Simulation summary

Task: estimate the ωB97X-D3(BJ) result for gaseous GeFBr3⁻ (doublet, anion of: tribromofluorogermane).
Answer: widest Br–Ge–F angle 99 deg